{"compound": "Al2Se2Te", "space_group": "R-3m", "system": "on the lattice of Ga2Se2Te", "method": "PBE+D3(BJ)", "mean distance to the nearest neighbour [Å]": 2.574, "mean distance from the Al site to its 3 nearest neighbours [Å]": 2.486}
{"compound": "CdCu2O3", "space_group": "I-4m2", "method": "LAK", "largest spin moment on one atom [μB]": 0.667}
{"compound": "magnesium cobalt oxide (MgCoO2)", "space_group": "P3m1, trigonal", "method": "DFT-LDA", "remark": "not the ground state", "volume [Å³/atom]": 10.9}
{"compound": "ZrSiTe (zirconium silicon telluride)", "space_group": "P4/nmm, tetragonal", "system": "+1% biaxial strain in the (100) plane", "method": "r2SCAN+rVV10", "lowest optical phonon at the zone centre (negative if imaginary) [cm⁻¹]": 70.03}
{"compound": "Ba2AlNbO6 (barium aluminum niobate)", "space_group": "Fm-3m, cubic", "method": "DFT (PBE)", "remark": "doubtful", "hole mass (harmonic mean over directions) [m_e]": 1.469}
{"compound": "ZrTi2", "space_group": "I4/mmm", "method": "DFT (PBEsol)", "density of states within about 0.2 eV of the Fermi level [states/eV per atom]": 1.621}
{"compound": "Lu2SbBi", "space_group": "R-3m, rhombohedral", "system": "on the lattice of La2SbBi", "method": "DFT (PBE)", "calculated band gap [eV]": 0.00}
{"compound": "GeYInSe4", "space_group": "I-4m2, tetragonal", "method": "LAK", "remark": "doubtful: it includes the strain energy of another functional's geometry", "formation energy [eV/atom]": -0.83}